r²SCAN+U predicts that O5V3 (P2_1/c) has a B_0 of 194 GPa. In experiments on O5V3 (P2/c), the bulk modulus is 269 GPa (single crystal, isothermal, linear PV fit, diamond anvil cell XRD). r²SCAN predicts that Be32C26Mg2Ta7V2 (R3m) has a volumetric mass density of 5.95 g cm⁻³, a decomposition energy (negative if stable) of 25 meV/atom, an atomisation energy per atom of 5.97 eV per atom and a total density of states (TDOS) at E_F of 0.08 per eV per atom. r²SCAN predicts that AlBe4Mn (P-6m2) has a volumetric mass density of 3.45 g cm⁻³, a decomposition energy (negative if stable) of -16 meV/atom and a total density of states (TDOS) at E_F of 0.27 per eV per atom. r²SCAN gives Mg2MnO4V (P2/m) a net magnetic moment μ of 0.00 Bohr magnetons per atom. r²SCAN+U predicts that Fe2MnNi3O8 (Imma) has a rigidity modulus of 74 GPa and a Young's modulus (Y) of 196 GPa. r²SCAN gives AgBaTa (P-4m2) a volumetric mass density of 7.85 g cm⁻³, a decomposition energy (negative if stable) of 64 meV/atom, an atomisation energy per atom of 4.40 eV per atom and a total density of states (TDOS) at E_F of 0.94 per eV per atom. r²SCAN+U predicts that F7FeNi2 (P-1) has a volume of 11.6 Å3/atom. r²SCAN+U gives Fe2O5Sr (Pmc2_1) a largest atomic magnetic moment of 3.37 μB and an energy gain of the FM state over the most stable alternative spin configuration of -16 meV per magnetic atom.